H/Si(100)-(2×1) at 1 ML coverage (one H on each dimerized Si), gain peak (mostly the Si-H stretch of SiH bonded to three Si) in the infrared difference spectrum (after less before, reacting groups only, field normal to the surface, 20 cm-1 line width) of the step Si-H* + SiMe3Cl → Si-SiMe3* + HCl, 1.2 nm² cell | r2SCAN+rVV10 (remark: the product may have lower forms) | harmonic frequency ω: 2181 cm^-1
hydroxyl-terminated monoclinic HfO2(-111) with 2.3 terminal and 2.3 bridged OH per nm², band of the skeletal bend at S bonded to C and two Hf (mixed with the skeletal bend at Hf bonded to six O and S; skeletal bend at CH2 bonded to C and S; one mode per cell) at the reacting site after the step OH* + EtSH → SEt* + H2O, 1.3 nm² cell | r2SCAN+rVV10 (remark: such values missed their lab check in r2SCAN+rVV10; the product may have lower forms) | harmonic frequency ω: 375 cm^-1 | harmonic frequency of the deuterated isotopologue (D replacing H): 345 cm^-1
beta-Si3N4, hydrogen-carbon pair (H_{i}–C_{Si}), charge +1, C1 symmetry, local vibrational mode: the highest of 5, mainly a stretch of N-H | RPBE at r2SCAN's lattice | harmonic frequency ω: 3481 cm^-1
α-quartz SiO2, magnesium-carbon pair (Mg_{Si}–C_{O}), charge +1, C1 symmetry, local vibrational mode: the only one, mainly a stretch of O-C | HSE06 at r2SCAN's lattice (remark: its lab check passed, but had no case like this; may lie within the host's longitudinal optical band) | vibrational wavenumber in the harmonic approximation using a cell with 72 sites and a single k point: 1329 cm^-1
bare (0001)-oriented Ru, band of the bend of NH bonded to N and two Ru (the lower in wavenumber of 2 such; one mode per cell) at the reacting site after the step N2H4 → NHNH2* + H* (N2H4 dissociates at a bond to H), 1.0 nm² cell | DFT (PBEsol) (remark: such values missed their lab check in r2SCAN+rVV10; the product may have lower forms) | harmonic frequency ω: 687 cm^-1
clean alpha-Al2O3 (0001), band of the rock of CH3 bonded to N (the 3rd highest in wavenumber of 3 such; 2 modes per cell) at the reacting site after the step SiMe3(NMe2) → SiMe3* + NMe2*, 1.4 nm² cell | r2SCAN+rVV10 (remark: such values missed their lab check in r2SCAN+rVV10; the product may have lower forms) | ω_harm (intensity-weighted mean): 1094 cm^-1 | harmonic frequency of the deuterated isotopologue (D replacing H): 840 cm^-1
H/Ge(100)-(2×1) at 1 ML coverage (one H on each dimerized Ge), band of the symmetric Hf-Cl stretch of Cl bonded to Hf (one mode per cell) at the reacting site after the step Ge-H* + HfCl4 → Ge-HfCl3* + HCl, 1.3 nm² cell | DFT (PBEsol) (remark: the product may have lower forms) | harmonic frequency ω: 377 cm^-1
bixbyite In2O3 [No. 206], carbon-aluminum pair (C_{O}–Al_{In}), charge +4, C1 symmetry, local vibrational mode: the 3rd highest of 7 found about its light atoms | HSE06 at r2SCAN's lattice (remark: its lab check passed, but had no case like this; further local modes may be missing) | harmonic frequency ω: 828 cm^-1